Computed values

[DFT-HSE06] molybdenite (moly disulfide) (P63/mmc, No. 194), Nb replacing Mo neighboring the H interstitial: net spin moment (charge 0) = 0 μB
[DFT-HSE06] C (Fd-3m), As on C's site next to Ge on C's site (remark: As_C–Ge_C(-1) is lower with its parts further apart): net spin moment (charge -1) = 0 μB
[DFT-HSE06] α-quartz GeO2 (P3121), vacancy of O next to a vacancy of O (remark: v_O–v_O(+4) may not be converged): net spin moment (charge +4) = 0 μB
[DFT-HSE06] zinc blende gallium monoarsenide, antisite Ga on the As sublattice neighboring Se replacing As (remark: another spin is within 0.1 eV): net spin moment (charge +1) = 2 μB
[DFT-HSE06] rhombohedral lanthanum aluminium oxide (R-3c, No. 167), Al vacancy defect neighboring the H interstitial (remark: the host may rearrange around v_Al–H_i(0); a level of v_Al–H_i may be missing): net spin moment (charge 0) = 0 μB
[DFT-HSE06] β-gallium sesquioxide (C2/m, No. 12), Zr replacing Ga neighboring an O vacancy defect: net spin moment (charge +1) = 0 μB, net spin moment (charge 0) = 1 μB
[DFT-HSE06] c-boron monoarsenide, Be replacing B neighboring C replacing As: net spin moment (charge 0) = 0 μB
[DFT-HSE06] theta-Al2O3 (C2/m), Hf on Al's site next to a vacancy of O: net spin moment (charge +1) = 0 μB, net spin moment (charge 0) = 1 μB, net spin moment (charge -1) = 0 μB